Calculations on the gas-phase reaction Zr(OtBu)4 + NH3 → Zr(NH2)(OtBu)3 + tBuOH with ωB97M-V//PBE0-D3(BJ) (remark: not checked against measurements) yield a ΔH_rxn at 298 K of 82.6 kJ mol⁻¹, a Gibbs energy change on reaction at 298 K and 1 bar of 79 kJ mol⁻¹, a Gibbs energy change on reaction at 500 K and 1 bar of 74 kJ mol⁻¹ and a Gibbs energy change on reaction at 700 K and 1 bar of 67 kJ mol⁻¹.